Relaxed structures from a DFT study of a C vacancy near the interface of nitrided SiO2 on the polar faces of 4H-SiC

They can include metastable forms and reference structures, such as a clean host or a free molecule. Learned potentials proposed many of the starting structures, and made any amorphous part.

A periodic cell (C82H3N13O62Si122, charge +2), relaxed in r2SCAN:
282
Lattice="11.0972 0 0 -0.4268 11.089 0 -0.4669 -0.38 26.8402" pbc="T T T"
C 7.959 0.701 0.535
C 6.327 6.516 0.625
C 2.005 2.056 0.703
C 0.206 7.941 0.671
Si 4.992 7.879 0.695
C 10.105 2.937 0.786
N 5.383 9.552 0.814
N 4.976 1.364 0.922
C 1.187 5.05 0.863
C 3.258 7.298 0.881
N 8.353 8.792 0.867
N 2.426 10.244 0.929
N 10.522 10.972 0.882
N 7.06 3.617 0.957
N 4.158 4.285 0.954
N 9.216 5.835 1
Si 7.103 10.013 1.237
Si 1.546 0.332 1.347
Si 9.704 1.137 1.298
Si 6.657 1.904 1.338
Si 1.95 8.576 1.344
Si 10.033 9.291 1.262
Si 3.726 2.579 1.351
Si 0.736 3.321 1.42
Si 8.753 4.136 1.417
Si 5.806 4.788 1.384
Si 2.91 5.485 1.424
Si 8.018 7.088 1.365
Si 4.098 10.76 1.352
Si -0.187 6.249 1.458
C 1.56 0.375 3.237
C 9.657 1.13 3.201
C 6.685 1.871 3.229
C 3.695 2.591 3.246
C 7.91 7.065 3.246
C 1.998 8.483 3.234
C 10.111 9.232 3.185
C 7.08 10.021 3.168
C 4.142 10.7 3.234
C 0.726 3.337 3.285
C 8.803 4.093 3.283
C 5.826 4.885 3.262
C 2.867 5.589 3.288
C -0.153 6.289 3.306
Si 8.824 10.486 3.843
Si 6.257 0.157 3.885
Si 3.262 0.866 3.895
Si 0.277 1.605 3.886
Si 8.386 2.358 3.887
Si 5.399 3.103 3.893
Si 2.43 3.821 3.921
Si 10.521 4.56 3.922
Si 7.535 5.332 3.917
Si 1.552 6.785 3.922
Si 9.66 7.546 3.9
Si 6.706 8.319 3.923
Si 3.67 9.026 3.938
Si 0.701 9.746 3.882
Si 4.545 6.034 3.974
C 8.814 10.48 5.741
C 6.256 0.145 5.774
C 3.274 0.875 5.778
C 0.282 1.607 5.769
C 8.394 2.355 5.773
C 5.414 3.107 5.774
C 2.428 3.839 5.791
C 10.527 4.571 5.793
C 7.536 5.329 5.79
C 4.558 6.07 5.814
C 1.563 6.793 5.798
C 9.66 7.539 5.779
C 6.672 8.289 5.785
C 3.69 9.009 5.798
C 0.706 9.736 5.768
Si 1.562 0.374 6.405
Si 9.672 1.114 6.395
Si 6.691 1.871 6.419
Si 3.711 2.607 6.416
Si 0.713 3.336 6.413
Si 8.816 4.085 6.41
Si 5.845 4.822 6.438
Si 2.84 5.564 6.435
Si -0.155 6.303 6.417
Si 7.965 7.043 6.433
Si 1.974 8.511 6.443
Si 10.094 9.26 6.416
Si 7.111 10.017 6.42
Si 4.128 10.747 6.432
Si 4.974 7.791 6.455
C 1.569 0.369 8.274
C 9.673 1.108 8.266
C 6.69 1.869 8.299
C 3.718 2.609 8.284
C 0.72 3.341 8.282
C 8.811 4.094 8.274
C 5.833 4.827 8.311
C 2.86 5.567 8.297
C -0.152 6.313 8.284
C 7.964 7.049 8.31
C 4.976 7.783 8.32
C 1.988 8.515 8.323
C 10.102 9.264 8.299
C 7.11 10.001 8.299
C 4.124 10.734 8.311
Si -0.133 -0.1 8.94
Si 7.972 0.637 8.941
Si 4.983 1.375 8.948
Si 2.018 2.084 8.893
Si 10.078 2.842 8.872
Si 7.118 3.597 8.945
Si 1.144 5.099 8.9
Si 9.252 5.807 8.943
Si 8.397 8.778 8.948
Si 4.128 4.33 8.959
Si 6.259 6.55 8.96
Si 3.269 7.283 8.973
Si 0.272 8.025 8.962
Si 5.406 9.504 8.961
Si 2.413 10.242 8.964
C 2.032 2.074 10.747
C 10.074 2.841 10.715
C -0.122 -0.092 10.838
C 7.975 0.639 10.83
C 4.98 1.373 10.833
C 7.126 3.603 10.831
C 1.152 5.112 10.753
C 9.259 5.806 10.836
C 6.263 6.55 10.844
C 8.402 8.784 10.833
C 5.402 9.491 10.849
C 4.135 4.334 10.857
C 3.267 7.276 10.867
C 0.266 8.023 10.861
C 2.411 10.236 10.865
Si 0.72 3.339 11.162
Si 9.698 1.149 11.445
Si 8.855 4.069 11.449
Si 1.577 0.401 11.512
Si 6.688 1.879 11.452
Si 3.692 2.606 11.473
Si 5.854 4.827 11.492
Si 2.833 5.545 11.503
Si -0.133 6.281 11.501
Si 7.979 7.053 11.45
Si 4.974 7.757 11.506
Si 1.972 8.503 11.497
Si 10.106 9.286 11.486
Si 7.108 10.005 11.466
Si 4.128 10.734 11.472
C 0.725 3.334 12.883
C 9.716 1.176 13.338
C 6.675 1.89 13.315
C 7.99 7.064 13.31
C 7.101 10.014 13.346
C 3.679 2.617 13.376
C 8.893 4.055 13.362
C 5.897 4.838 13.399
C 2.818 5.509 13.434
C -0.135 6.259 13.449
C 4.96 7.73 13.42
C 1.959 8.494 13.374
C 10.103 9.317 13.389
C 4.129 10.721 13.354
C 1.583 0.423 13.494
Si 0.349 1.844 13.909
Si 8.398 2.363 13.936
Si 2.204 3.741 13.902
Si -0.382 4.388 13.914
Si 7.657 5.336 13.937
Si 3.676 8.993 13.934
Si 6.247 0.166 13.957
Si 3.325 0.894 14.015
Si 5.415 3.134 14
Si 9.669 7.589 13.969
Si 6.691 8.27 13.984
Si 8.796 10.558 13.953
Si 4.546 5.97 14.068
Si 1.563 6.743 14.09
Si 0.708 9.751 14.079
C 0.727 3.303 15.205
O 7.959 5.454 15.549
H 6.702 8.264 15.464
O 3.632 0.975 15.637
O 8.383 2.194 15.573
O 3.484 8.965 15.555
O 8.55 10.74 15.586
N 6.296 0.413 15.698
O 4.557 5.691 15.707
N 9.504 7.779 15.679
N 5.372 3.109 15.758
N 0.729 9.441 15.824
N 1.643 6.815 15.863
Si 7.92 0.755 16.203
Si 5.051 1.469 16.302
H 0.711 3.276 16.294
Si 2.133 8.46 16.299
Si 9 6.317 16.442
Si 5.016 4.504 16.743
O 10.379 5.449 16.701
Si -0.624 8.78 16.709
Si 0.63 6.266 17.176
O 6.135 5.167 17.727
O 0.041 7.691 17.73
O 7.925 0.861 17.782
O 3.913 3.942 17.834
O 8.249 6.757 17.773
O 2.596 8.461 17.824
O 9.749 9.689 17.836
O 4.896 1.518 17.917
Si 6.896 6.337 18.538
O 1.21 5.671 18.593
O 5.985 7.668 18.702
O 0.303 0.639 18.83
Si 3.997 2.602 18.754
O 2.517 2.013 19.008
Si 10.02 10.468 19.22
Si 7.641 0.386 19.288
Si 2.491 8.875 19.364
O 6.054 10.337 19.351
O 2.108 10.443 19.419
Si 1.731 0.75 19.59
Si 5.556 8.83 19.744
O 9.025 -0.227 19.817
O 7.468 5.797 19.95
Si 0.728 6.387 20.004
O 3.967 8.773 20
O 7.439 1.745 20.141
O 10.195 6.194 20.091
O 1.458 7.851 20.098
O 4.658 2.83 20.206
O -0.37 9.788 20.557
Si 8.855 5.524 20.738
O 8.968 3.9 20.908
O 1.397 0.862 21.192
O 6.224 8.422 21.157
Si 7.958 2.705 21.348
O 1.255 5.676 21.382
Si 5.173 2.595 21.706
Si 0.208 10.65 21.82
O 6.581 3.365 21.919
O 5.483 1.044 22.1
O 8.682 6.211 22.19
O 7.592 10.399 22.178
O 8.684 1.813 22.501
Si 6.598 9.181 22.509
O 4.029 3.057 22.747
O 10.535 -0.017 22.803
O 1.279 9.882 22.787
Si 8.983 0.301 22.997
Si 1.308 5.735 22.979
O 5.304 9.8 23.267
Si 5.293 0.245 23.487
O 1.868 4.331 23.512
Si 7.816 6.615 23.46
O 7.311 8.133 23.474
O 6.567 5.58 23.607
O 2.303 6.875 23.572
O -0.085 6.052 23.713
O 3.724 0.276 23.807
Si 3.217 3.617 24.001
Si 2.068 10.387 24.105
O 4.74 7.257 24.316
O 8.624 0.005 24.576
Si 3.21 7.612 24.628
O 4.231 4.672 24.726
Si 5.391 5.789 24.664
O 6.127 0.875 24.756
O 8.701 6.594 24.807
O 2.709 9.097 24.865
O 1.544 0.117 25.123
O 2.662 2.536 25.08
Si 10.162 6.034 25.076
O -0.054 2.15 25.199
O 8.254 2.37 25.343
Si 7.588 0.866 25.48
O 9.968 4.466 25.477
Si 1.427 1.645 25.658
Si 9.725 2.899 25.8
O 6.173 5.88 26.088
O -0.157 7.091 26.108
O 3.382 7.029 26.267
H 0.763 4.659 26.612

A periodic cell (C82H3N13O62Si122), relaxed in r2SCAN:
282
Lattice="11.0972 0 0 -0.4268 11.089 0 -0.4669 -0.38 26.8402" pbc="T T T"
Si 4.89 7.827 0.446
C 7.961 0.683 0.548
C 6.328 6.513 0.563
C 2.016 2.034 0.718
C 0.225 7.916 0.706
C 10.115 2.917 0.808
N 5.374 9.534 0.802
N 4.978 1.353 0.942
C 1.199 5.047 0.904
N 8.354 8.779 0.877
N 10.528 10.95 0.899
N 7.063 3.599 0.967
N 4.153 4.272 0.985
N 9.212 5.818 1.022
C 3.328 7.286 1.044
N 2.437 10.211 0.953
Si 7.061 9.971 1.226
Si 9.708 1.114 1.307
Si 6.651 1.892 1.344
Si 5.801 4.803 1.342
Si 7.984 7.07 1.343
Si 10.04 9.261 1.273
Si 4.115 10.711 1.345
Si 1.566 0.292 1.357
Si 3.733 2.58 1.367
Si 0.752 3.317 1.434
Si 8.748 4.125 1.421
Si 2.941 5.567 1.443
Si 2.038 8.484 1.373
Si -0.186 6.233 1.474
C 9.647 1.111 3.218
C 6.675 1.858 3.244
C 10.094 9.22 3.208
C 7.064 10.002 3.179
C 4.134 10.675 3.249
C 1.551 0.357 3.257
C 3.684 2.57 3.271
C 0.716 3.316 3.307
C 8.794 4.078 3.298
C 5.815 4.886 3.257
C 2.842 5.541 3.341
C -0.168 6.275 3.332
C 7.892 7.054 3.25
C 1.954 8.488 3.292
Si 8.803 10.464 3.843
Si 6.242 0.137 3.884
Si 3.258 0.84 3.898
Si 0.27 1.586 3.89
Si 8.375 2.343 3.889
Si 5.387 3.103 3.886
Si 2.421 3.805 3.94
Si 10.512 4.546 3.927
Si 7.517 5.324 3.91
Si 1.546 6.771 3.935
Si 9.639 7.531 3.9
Si 6.669 8.297 3.922
Si 3.657 8.983 3.928
Si 0.686 9.729 3.903
Si 4.521 6.042 3.959
C 6.244 0.133 5.788
C 3.263 0.858 5.795
C 0.27 1.594 5.786
C 8.383 2.342 5.786
C 5.403 3.097 5.784
C 2.415 3.816 5.821
C 10.517 4.556 5.81
C 7.525 5.318 5.799
C 4.548 6.057 5.824
C 1.549 6.779 5.824
C 9.647 7.527 5.794
C 6.661 8.276 5.801
C 3.678 8.995 5.812
C 0.686 9.731 5.799
C 8.799 10.468 5.756
Si 1.55 0.362 6.413
Si 9.659 1.101 6.397
Si 6.678 1.859 6.417
Si 3.7 2.591 6.42
Si 0.702 3.321 6.42
Si 8.803 4.075 6.41
Si 5.83 4.815 6.435
Si 2.832 5.549 6.436
Si -0.167 6.292 6.421
Si 7.951 7.033 6.433
Si 1.963 8.501 6.445
Si 10.079 9.249 6.422
Si 7.098 10.003 6.422
Si 4.115 10.728 6.432
Si 4.96 7.777 6.455
C 1.559 0.362 8.292
C 9.662 1.098 8.279
C 6.678 1.859 8.311
C 3.709 2.597 8.3
C 0.708 3.331 8.301
C 8.799 4.084 8.286
C 5.822 4.817 8.322
C 2.85 5.556 8.312
C -0.165 6.303 8.299
C 7.952 7.038 8.323
C 4.965 7.772 8.335
C 1.976 8.506 8.34
C 10.088 9.254 8.316
C 7.098 9.991 8.313
C 4.114 10.723 8.325
Si -0.143 -0.11 8.944
Si 7.96 0.627 8.944
Si 2.009 2.076 8.901
Si 10.066 2.833 8.877
Si 7.106 3.588 8.947
Si 1.134 5.09 8.905
Si 9.24 5.798 8.947
Si 4.973 1.364 8.952
Si 4.118 4.321 8.962
Si 6.247 6.54 8.963
Si 3.258 7.273 8.977
Si 0.261 8.016 8.966
Si 8.384 8.768 8.953
Si 5.394 9.493 8.965
Si 2.403 10.232 8.969
C 10.064 2.834 10.727
C -0.131 -0.099 10.85
C 7.965 0.632 10.841
C 4.971 1.366 10.846
C 2.023 2.068 10.762
C 7.116 3.596 10.841
C 1.143 5.106 10.766
C 9.249 5.8 10.849
C 8.39 8.777 10.846
C 4.126 4.327 10.871
C 6.253 6.543 10.856
C 3.257 7.269 10.881
C 0.256 8.016 10.874
C 5.391 9.484 10.862
C 2.402 10.229 10.879
Si 0.71 3.333 11.168
Si 9.688 1.143 11.449
Si 1.568 0.395 11.517
Si 6.678 1.872 11.456
Si 3.683 2.6 11.48
Si 8.844 4.062 11.453
Si 5.845 4.821 11.497
Si 2.823 5.539 11.51
Si -0.142 6.275 11.507
Si 7.969 7.046 11.456
Si 4.965 7.751 11.511
Si 1.962 8.496 11.505
Si 10.096 9.28 11.491
Si 7.097 9.999 11.471
Si 4.118 10.728 11.479
C 0.717 3.33 12.893
C 9.708 1.172 13.346
C 6.666 1.886 13.324
C 7.982 7.06 13.32
C 3.672 2.614 13.389
C 8.885 4.051 13.369
C 5.891 4.835 13.41
C 2.81 5.505 13.45
C 4.952 7.726 13.431
C 1.95 8.491 13.387
C 10.095 9.314 13.398
C 7.092 10.011 13.357
C 4.12 10.718 13.367
C 1.575 0.42 13.507
C -0.142 6.255 13.463
Si 0.34 1.84 13.917
Si 8.39 2.36 13.939
Si 2.195 3.737 13.911
Si -0.39 4.384 13.92
Si 7.652 5.332 13.946
Si 3.668 8.99 13.943
Si 6.238 0.164 13.965
Si 3.318 0.892 14.027
Si 5.408 3.132 14.009
Si 9.663 7.586 13.975
Si 6.682 8.266 13.991
Si 8.787 10.555 13.958
Si 4.539 5.968 14.076
Si 1.556 6.741 14.106
Si 0.7 9.75 14.085
C 0.716 3.299 15.215
H 6.695 8.26 15.472
O 8.377 2.194 15.577
O 7.967 5.448 15.558
O 3.476 8.967 15.565
O 8.541 10.739 15.592
N 6.288 0.416 15.708
O 3.628 0.979 15.651
O 4.558 5.696 15.717
N 9.502 7.778 15.685
N 5.37 3.115 15.768
N 0.72 9.447 15.832
N 1.638 6.821 15.883
Si 7.913 0.757 16.208
Si 5.048 1.476 16.315
H 0.699 3.273 16.304
Si 2.124 8.47 16.314
Si 9.001 6.319 16.453
O 10.38 5.456 16.726
Si -0.634 8.786 16.715
Si 5.023 4.513 16.754
Si 0.627 6.279 17.205
O 6.142 5.18 17.732
O 0.036 7.708 17.741
O 7.922 0.873 17.782
O 3.921 3.958 17.846
O 8.245 6.774 17.773
O 2.588 8.496 17.837
O 9.728 9.692 17.837
O 4.9 1.535 17.93
O 1.211 5.696 18.621
Si 6.902 6.349 18.553
O 5.989 7.683 18.703
O 0.321 0.633 18.775
Si 4.002 2.62 18.773
O 2.515 2.034 18.985
Si 10.024 10.486 19.211
Si 7.648 0.416 19.299
Si 2.5 8.903 19.384
O 6.067 10.358 19.353
O 2.128 10.476 19.443
Si 1.728 0.775 19.574
O 9.04 -0.186 19.812
Si 5.575 8.847 19.756
O 7.483 5.802 19.951
Si 0.73 6.413 20.043
O 3.983 8.796 20
O 7.464 1.792 20.121
O 10.195 6.229 20.106
O 1.462 7.882 20.105
O 4.645 2.845 20.227
O -0.363 9.823 20.546
Si 8.861 5.556 20.775
O 8.998 3.928 20.928
O 6.267 8.435 21.145
O 1.35 0.926 21.157
Si 7.97 2.738 21.352
O 1.256 5.713 21.409
Si 5.196 2.652 21.732
Si 0.202 10.7 21.814
O 6.602 3.438 21.877
O 5.578 1.108 22.096
O 8.667 6.262 22.203
O 7.621 10.377 22.174
O 8.663 1.813 22.496
Si 6.609 9.169 22.524
O 1.306 9.955 22.738
O 10.533 0.017 22.799
O 4.074 3.097 22.786
Si 8.973 0.304 23.007
Si 1.313 5.783 23.021
O 5.31 9.84 23.23
O 4.675 7.011 23.425
Si 5.323 0.295 23.469
O 1.942 4.396 23.505
Si 7.812 6.605 23.516
O 7.287 8.132 23.517
O 2.141 7.02 23.633
O 3.74 0.396 23.687
O 6.619 5.549 23.69
O -0.121 5.965 23.714
Si 2.146 10.441 24.041
Si 3.267 3.68 24.052
Si 3.452 7.696 24.242
O 8.612 -0.011 24.575
Si 5.328 5.946 24.626
O 2.94 9.17 24.636
O 6.137 0.876 24.765
O 4.263 4.706 24.791
O 8.746 6.642 24.823
O 1.632 0.123 25.107
O 2.667 2.571 25.085
Si 10.175 6.018 25.11
O -0.034 2.128 25.217
O 8.28 2.341 25.351
Si 7.594 0.852 25.509
O 9.951 4.448 25.503
O 4.258 7.253 25.631
Si 1.463 1.646 25.673
Si 9.743 2.881 25.827
O 6.257 5.888 26.033
O -0.154 7.061 26.14
H 0.787 4.677 26.654

A periodic cell (C82H3N13O62Si122, charge -1, net moment 1 μB), relaxed in r2SCAN:
282
Lattice="11.0972 0 0 -0.4268 11.089 0 -0.4669 -0.38 26.8402" pbc="T T T"
Si 4.895 7.827 0.469
C 7.961 0.693 0.55
C 6.329 6.517 0.57
C 2.014 2.033 0.724
C 0.224 7.916 0.712
C 10.109 2.923 0.81
N 5.385 9.535 0.797
N 4.976 1.348 0.949
C 1.191 5.046 0.9
N 8.357 8.783 0.877
N 10.528 10.953 0.901
N 7.053 3.608 0.976
N 4.147 4.269 0.99
N 9.209 5.819 1.016
N 2.437 10.205 0.954
C 3.329 7.281 1.057
Si 7.07 9.98 1.239
Si 9.71 1.119 1.316
Si 10.041 9.263 1.286
Si 1.57 0.286 1.366
Si 6.644 1.9 1.355
Si 3.734 2.576 1.381
Si 0.747 3.318 1.441
Si 8.737 4.132 1.428
Si 5.79 4.818 1.365
Si 7.986 7.077 1.359
Si 2.034 8.478 1.392
Si 4.119 10.697 1.366
Si 2.929 5.558 1.46
Si -0.191 6.232 1.48
C 9.659 1.127 3.222
C 10.099 9.227 3.213
C 7.112 10.051 3.174
C 1.557 0.351 3.262
C 6.665 1.871 3.251
C 3.683 2.553 3.278
C 0.705 3.308 3.311
C 8.777 4.088 3.303
C 5.777 4.944 3.266
C 2.799 5.501 3.344
C -0.177 6.27 3.334
C 7.915 7.07 3.256
C 1.938 8.476 3.293
C 4.145 10.613 3.256
Si 8.815 10.48 3.839
Si 6.244 0.129 3.876
Si 3.278 0.801 3.895
Si 0.275 1.585 3.89
Si 8.37 2.35 3.888
Si 5.375 3.136 3.884
Si 2.411 3.791 3.938
Si 10.501 4.545 3.927
Si 7.495 5.354 3.906
Si 1.535 6.759 3.926
Si 9.639 7.533 3.898
Si 6.67 8.341 3.895
Si 3.726 8.804 3.903
Si 0.697 9.716 3.898
Si 4.433 6.167 3.95
C 6.25 0.129 5.787
C 3.27 0.848 5.795
C 0.274 1.592 5.789
C 8.384 2.344 5.788
C 5.403 3.098 5.785
C 2.414 3.809 5.824
C 10.516 4.555 5.813
C 7.522 5.324 5.802
C 4.543 6.055 5.836
C 1.55 6.772 5.823
C 9.654 7.527 5.796
C 6.677 8.281 5.81
C 3.691 8.977 5.813
C 0.694 9.726 5.8
C 8.808 10.473 5.757
Si 1.557 0.356 6.406
Si 9.662 1.101 6.394
Si 6.677 1.856 6.408
Si 3.702 2.584 6.411
Si 0.704 3.32 6.417
Si 8.799 4.079 6.404
Si 5.821 4.821 6.425
Si 2.839 5.546 6.431
Si -0.163 6.292 6.416
Si 7.953 7.043 6.427
Si 1.979 8.496 6.432
Si 10.086 9.249 6.415
Si 7.106 9.997 6.417
Si 4.12 10.708 6.415
Si 4.972 7.772 6.451
C 1.563 0.359 8.293
C 9.665 1.099 8.281
C 6.681 1.858 8.31
C 3.712 2.593 8.299
C 0.709 3.329 8.305
C 8.8 4.083 8.287
C 5.825 4.815 8.323
C 2.85 5.553 8.316
C -0.161 6.301 8.301
C 7.958 7.036 8.328
C 4.973 7.769 8.342
C 1.981 8.502 8.339
C 10.092 9.253 8.318
C 7.104 9.992 8.318
C 4.119 10.718 8.323
Si -0.14 -0.111 8.938
Si 7.962 0.626 8.939
Si 4.975 1.359 8.944
Si 2.012 2.073 8.895
Si 10.068 2.833 8.873
Si 7.106 3.587 8.941
Si 1.137 5.089 8.902
Si 9.243 5.798 8.942
Si 8.388 8.766 8.949
Si 4.122 4.319 8.955
Si 6.252 6.538 8.96
Si 3.264 7.271 8.971
Si 0.267 8.015 8.959
Si 5.399 9.49 8.96
Si 2.409 10.228 8.961
C 10.066 2.833 10.728
C -0.129 -0.1 10.85
C 7.968 0.632 10.842
C 4.974 1.364 10.846
C 2.026 2.067 10.761
C 7.119 3.594 10.842
C 1.145 5.104 10.768
C 8.394 8.776 10.848
C 4.129 4.325 10.872
C 9.252 5.798 10.85
C 6.258 6.541 10.859
C 3.26 7.267 10.882
C 0.259 8.014 10.875
C 5.395 9.483 10.864
C 2.405 10.227 10.879
Si 0.713 3.331 11.165
Si 9.69 1.141 11.445
Si 8.846 4.061 11.448
Si 1.572 0.393 11.51
Si 6.681 1.871 11.452
Si 3.687 2.598 11.474
Si 5.848 4.819 11.492
Si 2.827 5.538 11.505
Si -0.139 6.274 11.502
Si 7.972 7.045 11.453
Si 4.968 7.75 11.507
Si 1.966 8.494 11.5
Si 10.099 9.278 11.486
Si 7.101 9.998 11.467
Si 4.122 10.726 11.474
C 0.72 3.328 12.892
C 9.71 1.17 13.346
C 6.668 1.885 13.324
C 7.985 7.058 13.321
C 3.674 2.612 13.389
C 8.888 4.049 13.37
C 5.893 4.833 13.412
C 4.954 7.725 13.432
C 1.953 8.489 13.388
C 10.098 9.313 13.399
C 7.095 10.01 13.357
C 4.122 10.716 13.367
C 1.578 0.419 13.508
C 2.812 5.504 13.45
C -0.139 6.253 13.464
Si 0.343 1.838 13.914
Si 8.392 2.359 13.935
Si 2.198 3.736 13.908
Si -0.388 4.382 13.916
Si 7.654 5.331 13.944
Si 3.67 8.988 13.941
Si 6.24 0.162 13.961
Si 3.32 0.89 14.024
Si 5.41 3.13 14.005
Si 9.666 7.584 13.972
Si 6.685 8.265 13.989
Si 8.79 10.554 13.956
Si 4.542 5.967 14.072
Si 1.558 6.739 14.103
Si 0.702 9.749 14.082
C 0.718 3.298 15.213
H 6.699 8.258 15.47
O 8.378 2.194 15.577
O 7.967 5.447 15.559
O 3.479 8.964 15.566
O 8.543 10.738 15.593
N 6.289 0.414 15.708
O 3.629 0.977 15.652
O 4.559 5.696 15.717
N 9.506 7.776 15.685
N 5.371 3.113 15.769
N 0.722 9.447 15.833
N 1.638 6.819 15.885
Si 7.914 0.756 16.204
Si 5.049 1.474 16.312
H 0.701 3.273 16.303
Si 2.125 8.468 16.311
Si 9.001 6.319 16.451
O 10.378 5.456 16.735
Si -0.631 8.785 16.713
Si 5.023 4.511 16.75
Si 0.627 6.279 17.206
O 6.14 5.179 17.733
O 0.036 7.708 17.743
O 7.924 0.872 17.78
O 3.922 3.956 17.846
O 8.241 6.777 17.77
O 2.587 8.497 17.836
O 9.731 9.691 17.837
O 4.9 1.533 17.929
O 1.209 5.697 18.625
Si 6.9 6.35 18.551
O 5.985 7.683 18.703
O 0.318 0.635 18.776
Si 4.003 2.618 18.772
O 2.513 2.033 18.981
Si 10.023 10.486 19.211
Si 7.646 0.416 19.295
O 6.064 10.358 19.347
Si 2.497 8.904 19.382
O 2.125 10.477 19.44
Si 1.725 0.776 19.575
O 9.037 -0.189 19.808
Si 5.573 8.848 19.756
O 7.481 5.804 19.948
Si 0.727 6.414 20.047
O 3.981 8.799 19.998
O 7.461 1.791 20.117
O 10.19 6.23 20.106
O 1.459 7.884 20.104
O 4.64 2.842 20.227
O -0.363 9.828 20.548
Si 8.857 5.555 20.777
O 8.992 3.926 20.919
O 6.266 8.441 21.143
O 1.349 0.929 21.156
Si 7.964 2.738 21.349
O 1.251 5.718 21.413
Si 5.189 2.654 21.736
Si 0.2 10.705 21.819
O 6.596 3.441 21.87
O 5.576 1.112 22.098
O 8.66 6.255 22.204
O 7.62 10.381 22.17
O 8.659 1.815 22.491
Si 6.609 9.174 22.526
O 1.304 9.961 22.74
O 10.527 0.024 22.796
O 4.065 3.101 22.784
Si 8.967 0.308 23.013
Si 1.309 5.789 23.029
O 5.311 9.845 23.228
O 4.676 7.026 23.434
Si 5.324 0.3 23.475
O 1.938 4.399 23.503
Si 7.807 6.603 23.521
O 7.294 8.135 23.508
O 2.144 7.024 23.63
O 3.74 0.397 23.683
O 6.608 5.555 23.689
O -0.125 5.977 23.715
Si 2.145 10.445 24.048
Si 3.261 3.683 24.058
Si 3.451 7.698 24.256
O 8.603 -0.01 24.574
Si 5.323 5.956 24.641
O 2.938 9.174 24.637
O 6.138 0.883 24.765
O 4.259 4.711 24.784
O 8.743 6.641 24.821
O 1.627 0.129 25.104
O 2.661 2.57 25.08
Si 10.172 6.021 25.118
O -0.037 2.13 25.22
O 8.282 2.342 25.343
Si 7.593 0.857 25.524
O 9.949 4.446 25.488
O 4.248 7.246 25.642
Si 1.458 1.649 25.687
Si 9.74 2.884 25.836
O 6.257 5.894 26.035
O -0.16 7.066 26.139
H 0.778 4.672 26.65
